DFT results

When the (1 0 0) surface plane of MgZn2Be2Te5 in I-4m2, No. 119 is calculated with r²SCAN, the surface energy is 0.34 J/m².
We ran r²SCAN on the (041) surface of La3CSb in Cmmm and found that its surface energy is 0.69 J/m².
When the (1 1 1) surface plane of δ′-LiAl3 in Pm-3m, No. 221 is calculated with r²SCAN, the surface energy is 0.81 J/m².
We ran r²SCAN on the (1 0 1) surface plane of Ba4Nd2Cu5TaO14 in P4/mbm, No. 127 and found that its surface energy is 1.26 J/m².
We ran r²SCAN+rVV10 on the (0 0 1) surface plane of HfWSe4Cl2 in C2, No. 5 and found that its surface energy is 0.14 J/m².
When the (11-22) surface plane of BaAlSi in P-6m2, No. 187 is calculated with r²SCAN, the surface energy is 0.76 J/m².
We ran r²SCAN on the (1 0 0) surface plane of Al5Si18C20PN4 in Pm, No. 6 (remark: may be polar) and found that its surface energy is 3.37 J/m².
We ran r²SCAN+rVV10 on the (110) surface of CdBeTe2 in I-42d and found that its surface energy is 0.45 J/m².